Computed values

compound  system  method  remark  result
Al(CH3)3_ads + MoO2Br2_ads → Al(CH3)3Br_ads + MoO2Br_ads over Mo(110)  -  optB88-vdW//rev-vdW-DF2  this method puts whole depositions too far uphill; an adsorbate has partly split; a pose with a barely broken bond is lower  reaction energy (each species adsorbed separately) 0.85 eV
the reaction PF3* → PF2* + F* on Co(0001)  -  rev-vdW-DF2  not checked against measurements  reaction energy (each species adsorbed separately) 0.04 eV
the reaction AlClF* → AlF* + Cl* on Al-terminated RuAl(100)  -  optB88-vdW//rev-vdW-DF2  this method puts whole depositions too far uphill  reaction energy (each species adsorbed separately) 0.23 eV
surface reaction Mo(NH2)F4(ads) → Mo(NH)F4(ads) + H(ads) on the Mo/N-terminated (001) plane of β-Mo2N  -  rev-vdW-DF2  this method puts whole depositions too far uphill  reaction energy (each species adsorbed separately) -0.05 eV
Si(100)(2×1)-Cl, one Cl atop each dimer atom  etch step Cl2(g) → Cl (near the surface, with no covalent bond to it) + Cl (on a further Si), with none of the surface's bonds parted (the first reaction of Cl2 near the Si-Ge back bond of (*Ge)SiCl3; once the site has reacted with 2 Cl2; Ge in place of three of the site's Si neighbours), 1.18 nm² cell  RPBE//r2SCAN+rVV10  not checked against measurements; includes the strain of a crowded layer; the product is barely a minimum  reaction energy (from the separated reactants to the product) 2.00 eV
the reaction Al(N(CH3)2)(CH3)* → Al(N(CH3)2)* + CH3* on Al/Sc-terminated Al3Sc(111)  -  rev-vdW-DF2  this method puts whole depositions too far uphill  reaction energy (each species adsorbed separately) 0.64 eV
a-SiCN:H with 39 at.% H (modeled as Si36N22C28H54)  reaction Si-CH3 + HF → Si-F + CH4 of one molecule with one Si-CH3 bond, at one 1.87 Å bond picked for a low transition state, with the attacked Si bonded to 2 N and 2 C, and the leaving C to 3 H and 1 Si at angles of 110°, 111° and 113° to the bond  PBE0-D3(BJ) on r2SCAN+rVV10 geometries  the same calculation in r2SCAN+rVV10 missed its lab check on reaction energies; the glass is a bond-switching model  reaction energy (from the free gas and the empty glass, with the by-product removed to the gas, negative if favourable) -1.49 eV
the reaction CHCHCHC* → CHCHC* + CH* on Si-terminated TiSi(210) (axes b < c < a)  -  RPBE//rev-vdW-DF2  not checked against measurements  reaction energy (each species adsorbed separately) 0.61 eV
H-terminated Ge(110) except at the reaction site  reaction Br* + H* → HBr(g) (recombinative desorption) at two bonded surface atoms (Ge-Br and Ge-H), 1.36 nm² cell  r2SCAN+rVV10  not checked against measurements  reaction energy (to the separated products) 2.30 eV; reaction energy (to the adsorbed products, before desorption) 1.98 eV; desorption energy of the gaseous product 0.33 eV
bare copper(111)  reaction [C2H3O2]* + MoCl5 → Cl* + [C2H3O2]MoCl4* at a full inhibitor layer of acetic acid (bound by AcOH → C2H3O2* + ½ H2; 6.7 per nm²), 1.48 nm² cell  r2SCAN+rVV10  not checked against measurements  reaction energy (from the separated reactants to the adsorbed products) -1.23 eV
amorphous SiO2 with 4.1 OH/nm²  reaction O-H* + MoO2Cl2 → O-MoO2Cl* + HCl at a full inhibitor layer of acetic acid (bound by AcOH + OH* → C2H3O2* + H2O; 3.4 per nm²), less one molecule per cell,, 1.45 nm² cell  HSE06-D3(BJ)//r2SCAN+rVV10  not checked against measurements; one patch of a glass that a learned potential made; the slab has a lower form  reaction energy (from the separated reactants to the adsorbed products) -0.38 eV
the reaction Pt(CH3C(O)CHC(CH2)O)* → Pt* + CH3C(O)CHC(CH2)O* on Si-terminated PtSi(011) (axes b < a < c)  -  rev-vdW-DF2  this method puts whole depositions too far uphill  reaction energy (each species adsorbed separately) -0.19 eV
cleavage of fluorine from surface-bound SiF2I2, with SiFI2 and F both staying adsorbed, on NiSi2(111) terminated by silicon  -  r2SCAN+rVV10//rev-vdW-DF2  not checked against measurements  reaction energy (each species adsorbed separately) -0.97 eV
the reaction cyclo[CH2CH2CH2CH2CH2]* → cyclo[CH2CH2CH2CH2CH]* + H* on Al/Ni-terminated NiAl(110)  -  r2SCAN+rVV10//rev-vdW-DF2  not checked against measurements  reaction energy (each species adsorbed separately) 0.63 eV
N-transfer step from adsorbed NCCN to the Rh(211) surface, NCCN* → CCN* + N*  -  RPBE//rev-vdW-DF2  not checked against measurements  reaction energy (each species adsorbed separately) -0.80 eV
IrCl* → Ir* + Cl* on I-precovered Ir(111) (5.8 I/nm²)  1.03 nm² cell  r2SCAN+rVV10//rev-vdW-DF2  this method puts whole depositions too far uphill  reaction energy (each species adsorbed separately) -0.33 eV
decomposition of adsorbed CH3C to adsorbed CH3 and adsorbed atomic carbon on the Ru(0001) surface  -  optB88-vdW//rev-vdW-DF2  not checked against measurements  reaction energy (each species adsorbed separately) 0.40 eV
a-Si3N4 surface bearing 4.3 NH2 groups and 4.3 NH groups per nm²  reaction N-H* + HfCl4 → N-HfCl3* + HCl at a full inhibitor layer of acetylacetone (enol) (bound by Hacac + NH2* → C5H7O2* + NH3; 3.4 per nm²), 1.16 nm² cell  r2SCAN+rVV10  not checked against measurements; its edge-sharing tetrahedra may be unusually reactive; one patch of a glass that a learned potential made; the slab has a lower form  reaction energy (from the separated reactants to the separated products) 1.13 eV
H-transfer step from adsorbed CH3NH2 to the Ni(111) surface, CH3NH2* → CH2NH2* + H*  -  RPBE//rev-vdW-DF2  not checked against measurements  reaction energy (each species adsorbed separately) 0.38 eV
H loss from Ta(CH3O)3(NH)* to give Ta(CH3O)3N* and H* on the N-terminated (10-11) facet of epsilon-TaN  -  r2SCAN+rVV10//rev-vdW-DF2  this method puts whole depositions too far uphill  reaction energy (each species adsorbed separately) -0.90 eV
SiH4(a) → SiH3(a) + H(a) step on the C49-TiSi2(021) slab terminated by Si (bulk cell with a < c < b)  -  optB88-vdW//rev-vdW-DF2  not checked against measurements  reaction energy (each species adsorbed separately) -1.08 eV
clean (100) surface of TiN  reaction [Cl]* + Ru(EtCp)2 → EtCp* + [Cl]Ru(EtCp) (Ru(EtCp)2 = bis(ethylcyclopentadienyl)ruthenium) at a full inhibitor layer of chlorotrimethylsilane (bound by SiMe3Cl → SiC3H9* + Cl*; 2.2 per nm²), 1.78 nm² cell  rev-vdW-DF2//r2SCAN+rVV10  not checked against measurements; the reference layer relaxed to a lower form  reaction energy (from the separated reactants to the separated products) 3.87 eV
reaction Hacac* → acac* + H* on Ni/Si-terminated NiSi(111)  Hacac: acetylacetone (enol), acac: acetylacetonate  r2SCAN+rVV10//rev-vdW-DF2  not checked against measurements  reaction energy (each species adsorbed separately) -1.19 eV
the reaction Al(CH3)3* → Al(CH3)2* + CH3* on Al-terminated Al3Ta(110)  -  RPBE//rev-vdW-DF2  this method puts whole depositions too far uphill  reaction energy (each species adsorbed separately) 0.01 eV
Al2SiO5 (amorphous)  reaction Al-O + HF → Al-F + H-O of one molecule with one Al-O bond, at one 1.72 Å bond picked for a low transition state, with the attacked Al bonded to 4 O, and the leaving O to 1 Si and 1 Al at an angle of 156° to the bond  r2SCAN on r2SCAN+rVV10 geometries  the same calculation in r2SCAN+rVV10 missed its lab check on reaction energies; a learned potential made the glass; other bonds change too; the search is unsure in glasses with a metal; the molecule splits at another bond first; the attacked bond doesn't fully break  reaction energy (from the free gas and the empty glass, negative if favourable) -1.35 eV
the reaction Al(iPr-amd)(C2H5)2* → Al(iPr-amd)(C2H5)* + C2H5* on Al-terminated θ-CuAl2(001)  iPr-amd: N,N'-diisopropylacetamidinate  r2SCAN+rVV10//rev-vdW-DF2  this method puts whole depositions too far uphill  reaction energy (each species adsorbed separately) -0.39 eV
cleavage of hydrogen from surface-bound CH3CH2CH, with CH3CH2C and H both staying adsorbed, on Mo3Si(110) terminated by silicon  -  optB88-vdW//rev-vdW-DF2  not checked against measurements  reaction energy (each species adsorbed separately) 0.31 eV
native cobalt oxide, modelled as wurtzite CoO(0001) with 5.7 bridging OH/nm²  reaction MoCl5 → MoCl4* + Cl* at a full inhibitor layer of acetic acid (bound by AcOH + OH* → C2H3O2* + H2O; 5.7 per nm²), less one molecule per cell,, 1.40 nm² cell  rev-vdW-DF2//r2SCAN+rVV10  not checked against measurements; in the adsorbed product the ligand only bridges to the surface; its electronic state is in doubt; other bonds change too; this method nearly closes the oxide's gap  reaction energy (from the separated reactants to the adsorbed products) -2.77 eV
fragmentation of adsorbed AlH(CH3)2F into AlH(CH3)F and CH3 adspecies on Al-terminated Al3Ti(110)  -  optB88-vdW//rev-vdW-DF2  this method puts whole depositions too far uphill  reaction energy (each species adsorbed separately) 0.06 eV
the reaction Al(CH3CH(CH2)CH3)F* → AlF* + CH3CH(CH2)CH3* on Al/Rh-terminated RhAl(110)  -  optB88-vdW//rev-vdW-DF2  this method puts whole depositions too far uphill  reaction energy (each species adsorbed separately) 0.22 eV
(0001) facet of wurtzite-type ZnO bearing 5.6 bridging hydroxyl (OH) groups per square nanometer  reaction HfCl4 → HfCl3* + Cl*, 1.08 nm² cell  r2SCAN+rVV10  not checked against measurements; the polar slab has an unscreened field  reaction energy (from the separated reactants to the adsorbed products) -3.53 eV
the reaction cyclo[CH(SiCl2)CHCHCHCH]* → (Cp)* + SiCl2* on Ru/Si-terminated CsCl-type RuSi(110)  -  RPBE//rev-vdW-DF2  not checked against measurements  reaction energy (each species adsorbed separately) 0.16 eV